Computed values

With r²SCAN+rVV10, we obtain for the band of the bend of OH bonded to Si (one mode per cell) at the reacting site before the step O-H* + SiMe3(NMe2) → O-SiMe3* + HNMe2 on Si(100)-(2×1) surface made up of H–Si–Si–OH dimers with all OH groups on one side of the row (1.2 nm² cell) (remark: not checked against measurements; this method's intensities are noisy on Si and Ge, and weak ones by twofold or more) an infrared band strength per cell for out-of-plane polarisation of 17 km/mol. With HSE06 on r²SCAN+rVV10 geometries, we obtain for zinc blende AlN with Zn on 12.5% of the cation sites and Hf on 12.5% of the cation sites (stress-free, one quasi-random Al36Zn6Hf6N48 cell) (remark: not checked against measurements) a relative energy with respect to the wurtzite phase of 35.1 meV per formula unit. With HSE06 on r²SCAN+rVV10 geometries, we obtain for wurtzite AlN with Mg on 25% of the cation sites and Ta on 12.5% of the cation sites ((0001) film at +3% biaxial strain, one quasi-random Al30Mg12Ta6N48 cell, lowest unconstrained path found for polarization reversal in 48 formula units) (remark: not checked against measurements) a transition-state energy for polarization switching, relative to the initial polar state of 46.4 meV per formula unit. Calculations on the aqueous conversion of [CeF(H2O)7]²⁺ (distorted dodecahedral, doublet) to [CeF(H2O)6]²⁺ (pentagonal bipyramidal, doublet) (balanced by liquid water) with LC-ωPBE-D3(BJ)/SMD//B3LYP-D4 with no outer waters (remark: not checked against measurements) yield a ΔG°(25 °C) of 1.0 kJ/mol. Calculations on cleavage of the Ir(OH)–Cl bond in gas-phase IrCl(OH) with ωB97M-V//ωB97X-D3(BJ) (remark: not checked against measurements) yield a BDE at 0 K of 4.02 eV. With r²SCAN+rVV10 + harmonic transition-state theory on rescaled r²SCAN geometries and vibrations, we obtain for B migration by the interstitial mechanism in Ru [P63/mmc] (in the fastest direction, along [001]) (remark: the same calculation in r2SCAN missed its lab check on diffusivities) a log10 diffusivity (m²/s, T = 100 °C) of -30.0, a log10 diffusivity (m²/s, T = 400 °C) of -19.4, a log10 diffusivity (m²/s, T = 800 °C) of -14.4, an apparent activation energy of the diffusion coefficient at 400 °C of 1.76 eV and a base-10 logarithm of the Arrhenius prefactor for diffusion in m²/s at 400 °C of -6.2. With LAK, we obtain for delta-ZrH2 [Fm-3m] (r2SCAN structure) (remark: the lattice has imaginary phonons at 295 K in one or more functionals) a ballistic-limit conductance per cross-sectional area, current crossing the (001) plane of 0.533 ×10¹⁵ S/m², a ballistic-limit conductance per cross-sectional area, current crossing the (110) plane of 0.550 ×10¹⁵ S/m² and a ballistic-limit conductance per cross-sectional area, current crossing the (111) plane of 0.560 ×10¹⁵ S/m². With scalar-relativistic LDA, we obtain for the Ar + Rb system (two neutral atoms in free space) (lowest electronic state found, relative to the separate atoms) (remark: not checked against measurements) a V(r = 0.5 Å) of 1259.5 eV, a V(r = 0.6 Å) of 721.9 eV, a V(r = 0.7 Å) of 453.7 eV, a V(r = 0.8 Å) of 300.4 eV, a V(r = 0.9 Å) of 202.5 eV and a V(r = 1 Å) of 136.7 eV. With LC-ωPBE-D3(BJ)/SMD//B3LYP-D4, we obtain for the aqueous cleavage of the Si-Ge bond of SiH(SiH3)2-GeH3 (a cluster model of SiGe) by water (3 further explicit waters, in pure water, an alternative to the lowest path found, associative path) (remark: this method missed its lab check; ωB97M-V's barriers for Ge and SiGe are far above those from measured etch rates) an overall free-energy barrier ΔG‡ (25 °C, largest climb from the reactants or any earlier minimum) of 145.6 kJ/mol. With scalar-relativistic r²SCAN, we obtain for the Ar + Co system (two neutral atoms in free space) (lowest electronic state found, head-on collision, by centre-of-mass energy) (remark: not checked against measurements) a r_min at 300 eV of 0.691 Å, a r_min at 1000 eV of 0.4885 Å and a r_min at 3000 eV of 0.327 Å. With r2SCAN, we obtain for a Si₂Ge≡Si• centre near the interface of SiO2 on Si0.5Ge0.5(001) pseudomorphically strained to Si (0.8 Å into the Si0.5Ge0.5 from interface 2, total charge 0, reaction: Si• + HF → Si-F + H) (remark: one path at one site in one model; the released atom ends up bonded, not free; not checked against measurements) a relative energy of the initial state (zero: separated neutral dangling bond and HF gas molecule) of -0.12 eV, a transition-state energy relative to the isolated neutral dangling bond and gas-phase HF of 1.10 eV, an energy of the final state with respect to the neutral dangling bond plus free HF of -0.99 eV and a reaction energy for infinitely separated reactants and products of 0.33 eV. With binary-encounter-Bethe (BEB) theory on Hartree-Fock orbitals with an ωB97M-V threshold, we obtain for gaseous AlH3(NEtMe2) (name: (ethyldimethylamine)trihydridoaluminium (DMEAA)) (remark: not checked against measurements) a σ_ion (total, electron impact, 10 eV) of 0.145 Å², a σ_ion (total, electron impact, 12 eV) of 1.05 Å², a σ_ion (total, electron impact, 15 eV) of 2.67 Å², a σ_ion (total, electron impact, 20 eV) of 6.40 Å², a σ_ion (total, electron impact, 30 eV) of 11.9 Å² and a σ_ion (total, electron impact, 50 eV) of 16.2 Å².